According to rev-vdW-DF2, C2H2* → CHC* + H* on Pt(111) has a stretched C-H bond length in the TS geometry (bond breaking) of 1.58 Å, an abs(ν_imag) at the TS, rigid slab of 926 cm-1, a net Bader charge of the adsorbate at the transition state of -0.18 e and a ΔE_ZPE‡ for the forward reaction of -0.17 eV.
At the rev-vdW-DF2 level, cyclo[C(CH2CH2)CH(O)CHCHCHCH]_ad + O_ad → cyclo[C(CH2CH)CH(O)CHCHCHCH]_ad + OH_ad on the (10-11) surface of Ru shows a stretched C-H bond length in the TS geometry (bond breaking) of 1.58 Å, a H-O bond length in the transition state (forming bond) of 1.31 Å, an abs(ν_imag) at the TS, rigid slab of 1561 cm-1, a net Bader charge of the adsorbate at the transition state of -1.79 e and a ΔE_ZPE‡ for the forward reaction of -0.12 eV.
At the rev-vdW-DF2 level, the reaction Rh(MeCp)* + O* → Rh(cyclo[C(CH2)CHCHCHCH])* + OH* on Rh(111) (remark: the barrier may be too low, as DFT didn't follow the whole path) shows a stretched C-H bond length in the TS geometry (bond breaking) of 1.62 Å, a H-O bond length in the transition state (forming bond) of 1.07 Å, an abs(ν_imag) at the TS, rigid slab of 206 cm-1, a net Bader charge of the adsorbate at the transition state of -0.34 e and a ΔE_ZPE‡ for the forward reaction of -0.12 eV.
At the rev-vdW-DF2 level, CH2CH2OH* → CH2CHOH* + H* on Mo(110) shows a stretched C-H bond length in the TS geometry (bond breaking) of 1.44 Å, an abs(ν_imag) at the TS, rigid slab of 868 cm-1, a net Bader charge of the adsorbate at the transition state of -0.71 e and a ΔE_ZPE‡ for the forward reaction of -0.17 eV.